DFT results

- BaPb2V6O18 (space group C2): hybrid DFT (HSE06) (remark: doubtful: the cell and its end members may not have kept one structure) mixing energy relative to BaV2O6 and PbV2O6 in the C222 structure -0.036 meV/atom
- Ba2PbV6O18 (space group C222): DFT (PBEsol) (remark: doubtful: the cell and its end members may not have kept one structure) mixing energy relative to BaV2O6 and PbV2O6 in the C222 structure 4.978 meV/atom